Q: What does HSE06-D3(BJ)//r2SCAN+rVV10 give for the reaction N-H* + BCl3 → N-BCl2* + HCl (first ligand exchange) on Si(100)-2×1 saturated with coadsorbed NH2 and H (one pair per dimer, all NH2 on one side of the row) (1.18 nm² cell) (remark: not checked against measurements)?
A: The adsorption energy before reaction (negative if bound) is -1.63 eV, the reaction energy (from the separated reactants to the separated products) is -0.70 eV, the reaction energy (from the separated reactants to the adsorbed products, before desorption) is -1.52 eV and the desorption energy of the gaseous product is 0.82 eV.

Q: What does HSE06-D3(BJ)//r2SCAN+rVV10 with a ωB97M-V cluster correction give for the etch step (*O)3SiF + COF2(g) → (*O)2SiF2 + *OCOF (COF2 breaking the Si-O back bond) on amorphous SiO2 with 4.1 OH per nm² (at the Si that starts bonded to F at 1.58, O at 1.60, O at 1.61 and O at 1.63 Å, whose 1.63 Å bond breaks, 1.45 nm² cell) (remark: not checked against measurements; one patch of a glass that a learned potential made; one site of one small amorphous model; the reference surface relaxed to a lower form; the surface is metastable, as it has a lower form)?
A: The adsorption energy before reaction (negative if bound) is -0.42 eV and the reaction energy (from the separated reactants to the product) is -1.67 eV.